According to r2SCAN on r2SCAN+rVV10 geometries, a free-standing (111) film of 5 cation layers cut from polar orthorhombic (Pca21) Hf0.5Zr0.5O2 (polar axis c, Hf and Zr in alternate planes, with 5 H2O taken up on each face per 45 Å² cell) (remark: not checked against measurements) has an E_rel of the parent crystal (reference: bulk monoclinic P21/c) of 54.6 meV per cation.
According to PBEsol on r2SCAN+rVV10 geometries, a t-HfO2 (110) slab in vacuum (P42/nmc, 12 cation layers) (indexed on a 3.6 × 3.6 × 5.2 Å cell, bare) (remark: not checked against measurements) has an E_rel of the parent crystal (reference: bulk monoclinic P21/c) of 134.8 meV per cation.
At the one-shot HSE06 on r2SCAN+rVV10 orbitals and geometries level, a free-standing (111) film of 5 cation layers cut from cubic (Fm-3m) ZrO2 (in-plane lattice relaxed, with areas as cut, bare, held to its symmetry) (remark: not checked against measurements) shows an E_rel of the parent crystal (reference: bulk monoclinic P21/c) of 174.4 meV per cation.